First-principles data

| Compound | Functional | C-N distance in the transition state (breaking bond) [Å] | Magnitude of the transition state's imaginary frequency (rigid slab) [cm-1] | Net Bader charge on the adsorbate in the transition state [e] | Zero-point correction to the forward barrier [eV] |
|---|---|---|---|---|---|
| surface reaction CH2N_ads → CH2_ads + N_ads on single-crystal Pt(111) | rev-vdW-DF2 | 2.05 | 438 | -0.49 | -0.09 |